First-principles data

Within r2SCAN+rVV10, Ti-doped antipolar orthorhombic Pbca HfO2 with 6.25% of the cation sites occupied by Ti (stress-free, one quasi-random Hf30Ti2O64 cell) is found to have an ECN of Ti of 6.4, a mean bond length at Ti sites of 2.044 Å, an ECN of Hf of 6.9, a mean bond length at Hf sites of 2.131 Å, an ECN of O of 3.4 and a mean bond length at O sites of 2.123 Å.
Ti-doped antipolar orthorhombic Pbca ZrO2 with 6.25% of the cation sites occupied by Ti (clamped to the polar phase's (111) plane at -3% biaxial strain, in its own lowest orientation, one quasi-random Zr30Ti2O64 cell) was studied in r2SCAN+rVV10, where its ECN of Ti equals 6.4, its mean bond length at Ti sites equals 2.021 Å, its ECN of Zr equals 6.8, its mean bond length at Zr sites equals 2.126 Å, its ECN of O equals 3.4 and its mean bond length at O sites equals 2.116 Å.
SrTiO3 (perovskite) ((110) film at -3% biaxial strain, space group Imm2) was studied in r2SCAN+rVV10 (remark: not checked against measurements), where its ECoN(Ti) equals 6, its maximum titanium offset with respect to its site in the ideal structure equals 0.04 Å and its maximum oxygen offset with respect to its site in the ideal structure equals 0.24 Å.
Within r2SCAN+rVV10, Pca2₁ HfO2 with 6.25% Ti on the cation sites ((001) film at 0% biaxial strain, one quasi-random Hf30Ti2O64 cell) is found to have an ECN of Ti of 6.0, a mean bond length at Ti sites of 2.021 Å, an ECN of Hf of 6.8, a mean bond length at Hf sites of 2.129 Å, an ECN of O of 3.4 and a mean bond length at O sites of 2.120 Å.
Ti-doped antipolar orthorhombic Pbca Hf0.5Zr0.5O2 with 6.25% of the cation sites occupied by Ti (clamped to the polar phase's (001) plane at +3% biaxial strain, in its own lowest orientation, one quasi-random Hf15Zr15Ti2O64 cell) was studied in r2SCAN+rVV10, where its ECN of Ti equals 5.9, its mean bond length at Ti sites equals 2.046 Å, its ECN of Hf equals 6.8, its mean bond length at Hf sites equals 2.154 Å, its ECN of Zr equals 6.8 and its mean bond length at Zr sites equals 2.166 Å.
Within r2SCAN+rVV10, Ruddlesden-Popper-type Sr3Ti2O7 in which Ti is partly replaced by Al and Nb (1 and 1, respectively, per 2 formula units) (lowest arrangement found, stress-free, space group Amm2) (remark: not checked against measurements) is found to have an ECoN(Ti) of 5.9, a maximum titanium offset with respect to its site in the ideal structure of 0.10 Å, an average distance from Al to its bonded neighbors of 1.920 Å, a shortest Al–ligand distance of 1.908 Å, an ECoN(Al) of 6 and a maximum aluminum offset with respect to its site in the ideal structure of 0.04 Å.
titanium-doped Hf0.5Zr0.5O2, monoclinic P21/c polymorph, 12.5% cation-site doping (clamped to the polar phase's (111) plane at 0% biaxial strain, in its own lowest orientation, one quasi-random Hf14Zr14Ti4O64 cell) was studied in r2SCAN+rVV10 (remark: the monoclinic phase is strongly distorted), where its ECN of Ti equals 5.3, its mean bond length at Ti sites equals 1.969 Å, its ECN of Hf equals 6.4, its mean bond length at Hf sites equals 2.117 Å, its ECN of Zr equals 6.1 and its mean bond length at Zr sites equals 2.115 Å.
Within r2SCAN+rVV10, polar orthorhombic (Pca21) Hf0.5Zr0.5O2 with Y on 6.25% of the cation sites, Ti on 3.12% of the cation sites and compensating vacancies on 1.56% of the O sites (stress-free, one quasi-random Zr15Hf14Y2TiO63 cell) is found to have an ECN of Ti of 5.6, a mean bond length at Ti sites of 1.986 Å, an ECN of O of 3.4 and a mean bond length at O sites of 2.135 Å.